Simulation summary

1. amorphous multicomponent oxide with In, Ga and Zn cations in a mole ratio of 4:1:1, Zn atom (neighbours O at 1.97, 2.09, 2.12 and 2.21 Å; H at 1.64 Å; nearest metal In at 2.79 Å; 1.64 Å from the defect) at interstitial H (charge -1; as H on metal; nearest metals Zn at 1.6 Å, In at 1.9 Å, Ga at 2.8 Å, In at 2.9 Å and Ga at 3.0 Å): HSE06 ΔSCF on r²SCAN geometries (remark: not checked against measurements; a learned potential made the glass; usually not the lowest form at this charge; includes a lasting rearrangement of the glass; without the cell's charged background, about 0.2 eV higher per unit of positive charge) Zn 2p core-level shift (CLS) from the mean Zn binding energy in the pristine film 0.27 eV
2. α-aluminum(III) oxide (R3̄c), Zn–La defect pair (Zn_Al–La_Al), charge 0, spin 1/2, about C1 symmetry, nucleus: Zn with 4 O at 1.88 to 2.06 Å, part of the defect, 2.43 Å from the atom with the most spin: r²SCAN on HSE06 geometries zinc-67 nuclear quadrupole coupling constant (NQCC) 25.7 MHz, net spin within the atom's Voronoi cell 0.007 electrons
3. baddeleyite-type hafnium(IV) oxide, vacancy–W defect pair (Vac_O–W_Hf), 3-fold Hf-coordinated O site, mean distance 2.08 Å, total magnetic moment 2 μB for q = 0 and 3 μB for q = -1, metastable configuration for q = 0: HISS (remark: this method missed its lab check) (0/-) thermodynamic transition level above the valence band edge 4.97 eV, (0/-) thermodynamic transition level below the conduction band edge 1.61 eV
4. bare InAs (110) substrate, Zn atom (in C2H5Zn; bonded to C, and to As of the surface) of the adsorbed product of the step ZnEt2 → ZnEt* + Et*, adsorbate coverage of 0.64 per nm²: PBEsol ΔSCF on r²SCAN+rVV10 geometries (remark: not checked against measurements; the product may have lower forms) core-level Zn 2p3/2 binding-energy shift relative to Zn bonded to 2 C in gaseous ZnEt2 -1.26 eV
5. 2H-MoS2 (P63/mmc), vacancy of S next to interstitial H, 2H polytype, at the measured lattice, charge -1, C3v symmetry, local vibrational mode: the 2nd highest of 2, 2-fold degenerate: r2SCAN ν_harm 542 cm⁻¹, harmonic frequency from the reduced set of displacements used to compare functionals 547 cm⁻¹
6. bare GaAs(110), C atom (bonded to 3 H and Pt; C-Pt 2.03 Å) of intact adsorbed Pt(MeCp)Me3, coverage 0.74 per nm²: r²SCAN on r²SCAN+rVV10 geometries (remark: partly dissociated, with a bond stretched by over 18%) atoms-in-molecules (AIM) charge on C in the ground state 0.01 e
7. polar orthorhombic (Pca21) Hf0.5Zr0.5O2 with Al on 6.25% of the cation sites and P on 6.25% of the cation sites, stress-free, one quasi-random Hf14Zr14Al2P2O64 cell, single domain, axis 1 the long one and 3 along the polarization as counted from fluorite: HSE06 (remark: not checked against measurements) C11 234 GPa, C22 319 GPa, C33 333 GPa, C23 124 GPa, C13 79 GPa, C12 86 GPa
8. indium zinc oxide (amorphous, 5 In per 1 Zn), O atom (bonded to 3 In; 3.09 Å from the defect) at interstitial H (charge -1; as a hydroxyl; nearest metals In at 2.5 Å, In at 2.5 Å, In at 2.6 Å, In at 2.9 Å and In at 2.9 Å): r2SCAN (remark: not checked against measurements; a learned potential made the glass; the structure isn't a minimum in HSE06; it may ionize in a larger cell; metals trap two of the electrons, and in HSE06 such forms are almost never as stable as charge +1; includes a lasting rearrangement of the glass; without the cell's charged background, about 0.2 eV higher per unit of positive charge; with the core hole its sign may differ) initial-state ΔBE(O 1s) vs. the O mean in the defect-free film -0.04 eV, initial-state contribution to the O 1s binding energy shift, referenced to the same atom with no defect present 0.06 eV
9. hydroxylated (1̄11) surface of monoclinic ZrO₂ with 4.5 bridging OH groups per nm², O atom (bonded to C, and to Zr of the surface) of intact adsorbed benzaldehyde, adsorbate coverage of 0.75 per nm²: HSE06 ΔSCF on r²SCAN+rVV10 geometries (remark: its lab check passed, but had no case like this; a bond of the surface opens) O 1s core-level binding energy (CLBE, from the surface's pre-adsorption vacuum level, aligned to one measured peak) 535.39 eV, O 1s core-level shift with respect to the substrate line 0.76 eV
10. indium zinc oxide (amorphous, 1 In per 5 Zn), Zn atom (bonded to 4 O; 2.91 Å from the defect) at interstitial H (charge -1; as H on metal; nearest metals In at 1.8 Å, Zn at 2.7 Å, In at 2.8 Å, Zn at 2.9 Å and Zn at 2.9 Å): r2SCAN (remark: not checked against measurements; a learned potential made the glass; usually not the lowest form at this charge; includes a lasting rearrangement of the glass; without the cell's charged background, about 0.2 eV higher per unit of positive charge; with the core hole its sign may differ) initial-state ΔBE(Zn 1s) vs. the Zn mean in the defect-free film -0.09 eV, initial-state contribution to the Zn 1s binding energy shift, referenced to the same atom with no defect present -0.06 eV
11. methyl-terminated OSG (SiCOH) with Me/Si ≈ 0.33 (Si₃₀C₁₀O₅₅H₃₀ cell), reaction Si-O + H2S → Si-SH + H-O of one molecule with one Si-O bond, for one representative 1.62 Å Si–O bond, attacked Si coordinated by 4 O, leaving O by 2 Si, Si–O–Si angle 137°: r²SCAN on r²SCAN+rVV10 geometries (remark: not checked against measurements; the glass is a bond-switching model) energy of the unreacted molecule adjacent to the bond vs. the isolated molecule and guest-free glass 0.20 eV
12. neutral aqueous hydrolysis of Ti(OH)₃–OTi(OH)₃ (a cluster mimicking TiO₂) at the Ti–O bond, hydrolysis pathway, in pure water, 3 extra water molecules treated explicitly: LC-ωPBE-D3(BJ)/SMD//B3LYP-D4 (remark: this method missed its lab check; includes the metal's uptake of water; the metal may hold too few waters; forms with a further bridge, which can be much lower, were left out) Gibbs energy change ΔG for forming the prereaction complex from the separated reactants at 25 °C 4.2 kJ/mol, ΔG‡ (Ti–O cleavage, 25 °C, vs. separated reactants) 39.2 kJ/mol, relative free energy of the product complex (PC) at 25 °C, with the sum of the isolated reactants set to zero 26.9 kJ/mol
13. reaction Ni(dmap)2* + O* → Ni(CH3N(CH3)CH2C(CH3)O)(dmap)* + OH* on Ni(111), dmap: 1-dimethylamino-2-propoxide: harmonic transition-state theory on optB88-vdW//rev-vdW-DF2 (remark: the same calculation in rev-vdW-DF2 missed its lab check on barriers) log10 kb (s⁻¹ per site, unit coverages) at 300 °C 2.1
14. tellurium-doped 2H-WSe₂ (P63/mmc) at a doping level of 3.2×10²⁰ atoms/cm³ (1% Se-site substitution), layered bulk crystal, periodic neutral dopants, pristine r2SCAN+rVV10 cell, no SOC: LAK on r²SCAN+rVV10 geometries (remark: not checked against measurements) scattering potential of the dopant for conduction electrons (product of cell volume and r.m.s. matrix element, wave vector change 0.76 Å⁻¹, 0.01 eV from the band edge) 7 eV Å³
15. cubic zinc monoselenide, Pb substituting for Zn (Pb_Zn), global-minimum configuration found for each charge state: r2SCAN (remark: not checked against measurements) elastic dipole P at charge +1, Fermi level at the valence band maximum, with Pij = P δij (positive for expansion of the host) 10.3 eV
16. Ge(001)-(2×1):H, reaction GeCl2(g) + H* → GeHCl2* (insertion in a surface bond) at a surface Ge atom, 2.56 nm² slab cell: HSE06-D3(BJ)//r²SCAN+rVV10 (remark: not checked against measurements) reactant adsorption energy (negative if bound) -0.87 eV, overall reaction energy, from the separated reactants to the product -1.30 eV
17. Co replacing Al at the θ-CuAl₂(001)/WC-type TaN(0001) coincidence interface (Al-terminated CuAl₂, N-terminated TaN), solute coverage 1 atom per 1.08 nm², 3:15 coincidence cell, 15° rotation, TaN strained 0.1% and -3.7%: PBEsol (remark: not checked against measurements; an idealized interface, with no sites tried inside the TaN) energy of the solute at its most stable segregation site minus that on a substitutional site in bulk CuAl₂ -1.27 eV
18. hexagonal germanium(IV) oxide, Al substituting for Ge (Al_Ge), charge +1, spin 1, about C2 symmetry, nucleus: O with 2 Ge at 1.72 to 1.76 Å, 2.74 Å from the atom with the most spin, mean of 2 alike: r²SCAN on HSE06 geometries quadrupolar coupling constant χ of oxygen-17 -7.00 MHz, net spin within the atom's Voronoi cell 0.062 electrons
19. 2H-tungsten(IV) sulfide, N–N defect pair (N_S–N_S), 2H polytype, at the measured lattice, charge 0, Cs symmetry, local vibrational mode: the 4th highest of 8, shared by the defect's N and N: r2SCAN change in harmonic vibrational wavenumber upon ¹⁵N labeling of both ¹⁴N atoms in the defect -18.9 cm⁻¹
20. bare ruthenium (0001) substrate, band of the Ru-C stretch of CH bonded to two C and Ru (mixed with the skeletal bend at CH bonded to two C and Ru; the higher in wavenumber of 2 such; one mode per cell) at the reacting site after the step RuCp2 → Ru(C5H5)* + C5H5*, lateral cell size 1.0 nm²: r²SCAN+rVV10 (remark: not checked against measurements; the product may have lower forms) surface-normal component of the infrared intensity per cell 0.0 km/mol
21. InAl3As4 (P-43m), Ir on In's site, an ordered alloy, in the growth that favours it most, with chemical potentials relative to the elements of -1.11 eV for Ir and -0.49 eV for In: r²SCAN with HSE06 band edges (remark: not checked against measurements) ΔHf (EF = E_VBM + Eg/2) 3.22 eV
22. the aqueous cleavage of the Ge-O bond of GeH3-OH by F⁻, 3 further explicit waters, etchant at 1 mol/L, associative path: r²SCAN-D4/SMD//B3LYP-D4 (remark: this method missed its lab check; no saddle was found, so a constrained structure stands in for it; in ωB97M-V/SMD it lies below a neighboring minimum, so is no barrier from that side; a structure keeps a stray imaginary mode) Gibbs free energy of TS2 (Ge–O bond cleavage with H transfer) relative to the separated reactants at 25 °C 78.0 kJ/mol
23. amorphous multicomponent oxide with In, Ga and Zn cations in a mole ratio of 2:1:2, Ga atom (bonded to 4 O; 3.74 Å from the defect) at interstitial H (charge -1; as H on metal; nearest metals Zn at 1.7 Å, Zn at 1.7 Å, In at 3.2 Å, In at 3.2 Å and Zn at 3.5 Å): HSE06 on r²SCAN geometries (remark: such values missed their lab check; a learned potential made the glass; usually not the lowest form at this charge) nuclear quadrupole coupling constant C_Q of ⁷¹Ga 18.4 MHz
24. adsorbate-free β-Ga₂O₃(010), surface O atom (bonded to 2 Ga, and to Zn of the adsorbate; 0.4 Å above the adsorbate-free surface's top heavy atom) beside reacted ZnEt2 (split into C2H5Zn (on Ga and O) and C2H5 (on Ga)), adsorbate coverage of 0.73 per nm²: PBEsol ΔSCF on r²SCAN+rVV10 geometries (remark: its lab check passed, but had no case like this; the surface is metastable, as it has a lower form; other products may be lower) O 1s core-level binding energy (CLBE, from the surface's pre-adsorption vacuum level, aligned to one measured peak) 537.36 eV, O 1s core-level shift with respect to the substrate line 0.94 eV
25. 0.25 ML O(fcc)/Ir(111)-(2×2), surface Ir atom (bonded to O and 9 Ir, and to C and Co of the adsorbate; 1.2 Å below the adsorbate-free surface's top heavy atom) beside intact adsorbed Co(CO)3(NO), adsorbate coverage of 0.98 per nm²: r²SCAN ΔSCF on r²SCAN+rVV10 geometries (remark: its lab check passed, but had no case like this; partly dissociated, with a bond stretched by over 18%; at best metastable, as a reacted form is lower) Ir 4f7/2 binding energy (referenced to the Fermi level, calibrated to one measured line) 60.91 eV, Ir 4f7/2 core-level shift with respect to the substrate line 0.11 eV, initial-state component of the Ir 4f7/2 binding energy shift with respect to the substrate line -0.08 eV, Ir 4f7/2 final-state shift vs. the substrate line 0.19 eV
26. pristine Cu(111) after an uptake of 1.5 N atoms nm⁻², recoil ejection of N from the surface, T = 0 K, cell area A = 0.66 nm², E_recoil = 3.786 eV, outward and ⊥ surface, outermost N bound to 3 substrate Cu atoms, single trajectory: r²SCAN molecular dynamics outward z-displacement of N at time 7.93 fs 0.53 Å, outward z-displacement of N at time 18.96 fs 1.05 Å, outward z-displacement of N at time 34.93 fs 1.55 Å, outward z-displacement of N at time 54.58 fs 2.00 Å, outward z-displacement of N at time 82.65 fs 2.51 Å
27. reaction 6 HfN(s) + N2H4(g) → 2 Hf3N4(s) + 2 H2(g): r²SCAN+rVV10//rev-vdW-DF2 (remark: not checked against measurements) reaction energy (electronic) -2.75 eV, free energy of reaction, ΔGr, at 200 °C and a partial pressure of 1 bar for each gas -3.48 eV, free energy of reaction, ΔGr, at 300 °C and a partial pressure of 1 bar for each gas -3.53 eV, free energy of reaction, ΔGr, at 400 °C and a partial pressure of 1 bar for each gas -3.60 eV
28. the reaction AlClF2* → AlClF* + F* on Al-terminated D023-ZrAl3(110): rev-vdW-DF2 Al–F distance in the transition state, breaking bond 3.15 Å, absolute value of the transition-state imaginary frequency, frozen slab 76 cm⁻¹, net QTAIM charge on the adsorbate in the transition state -1.58 e, ZPE correction to the forward barrier -0.02 eV
29. alpha-quartz silicon(IV) oxide (P3₂21), Ga–As defect pair (Ga_Si–As_Si), charge +1, spin 1/2, about C1 symmetry, nucleus: Si with 4 O at 1.59 to 1.70 Å, 1.7 Å from the atom with the most spin: PBEsol on HSE06 geometries (remark: HSE06, which gave the structure, may spread the hole too far; the isotropic part lacks core polarization) isotropic ²⁹Si hyperfine parameter A_iso 23.6 MHz, anisotropic ²⁹Si hyperfine constant b (A∥ = a + 2b) -0.37 MHz
30. [In(H₂O)₆]^3+ + C₃H₆NO₂^- <=> [In(C₃H₇NO₂)(OH)(H₂O)₄]^2+ + H₂O (aqueous), ligand, in any protonation state: L-alaninate: ωB97M-V/SMD//B3LYP-D4 with no outer waters (remark: this method missed its lab check; the method's mean absolute error on like measurements is 9.3 log units) log₁₀ K_bind (25 °C) 18.1, standard molar Gibbs energy of reaction at 25 °C -103.3 kJ/mol
31. amorphous form of InGaZnO₄, O atom (bonded to 3 In and 1 Zn; 2.78 Å from the defect) at an O vacancy with one H 3.4 Å away (charge -1; as H on metal; the missing O was bonded to 3 In and 1 Ga; the metals nearest to the vacant site are Ga at 1.5 Å, Zn at 1.9 Å, Ga at 2.2 Å, Zn at 3.2 Å and Ga at 3.3 Å): r2SCAN (remark: not checked against measurements; a learned potential made the glass; metals trap two of the electrons, and in HSE06 such forms are almost never as stable as charge +1; without the cell's charged background, about 0.2 eV higher per unit of positive charge; with the core hole its sign may differ) initial-state ΔBE(O 1s) vs. the O mean in the defect-free film 0.38 eV, initial-state contribution to the O 1s binding energy shift, referenced to the same atom with no defect present 0.26 eV
32. gallium zinc oxide (amorphous, 2 Ga per 1 Zn), O atom (bonded to 2 Ga and 1 Zn; 2.90 Å from the defect) at an O vacancy holding one H (charge +1; as H on metal; the missing O was bonded to 3 Ga; nearest metals Ga at 1.6 Å, Ga at 2.2 Å, Ga at 2.7 Å, Zn at 3.2 Å and Ga at 3.5 Å): LAK on r²SCAN geometries (remark: such values missed their lab check; a learned potential made the glass) ¹⁷O C_Q 4.04 MHz